Formula, Case, Functional, Remark, Result
bare GaN(10-10), "Ga atom (bonded to 3 C, and to N of the surface) of intact adsorbed GaMe3, coverage 1.01 per nm²", HSE06 ΔSCF on r2SCAN+rVV10 geometries, "its lab check passed, but had no case like this; at best metastable, as a reacted form is lower", core-level Ga 2p3/2 binding-energy shift (relative to the substrate's own line) -0.67 eV
clean (010) surface of β-Ga2O3, "surface Ga atom (bonded to 5 O; 1.7 Å below the adsorbate-free surface's top heavy atom) beside reacted ZnEt2 (split into C2H5Zn (on Ga and O) and C2H5 (on Ga)), coverage 0.73 × 10¹⁴ cm⁻²", r2SCAN ΔSCF on r2SCAN+rVV10 geometries, "its lab check passed, but had no case like this; the surface is metastable, as it has a lower form; other products may be lower", core-level Ga 2p3/2 binding-energy shift (relative to the substrate's own line) 0.43 eV; initial-state part of the Ga 2p3/2 shift (relative to the substrate's own line) 0.51 eV; final-state (screening) part of the Ga 2p3/2 shift (relative to the substrate's own line) -0.08 eV
clean In0.5Ga0.5As(110), "surface Ga atom (bonded to 3 As, and to 2 O of the adsorbate; 2.1 Å below the adsorbate-free surface's top heavy atom) beside reacted O3 (split into O2 (on As and Ga) and O (on As and Ga)), coverage 0.69 × 10¹⁴ cm⁻²", HSE06 ΔSCF on r2SCAN+rVV10 geometries, "its lab check passed, but had no case like this; the alloy is an ordered stand-in; other products may be lower", core-level Ga 2p3/2 binding-energy shift (relative to the substrate's own line) 0.19 eV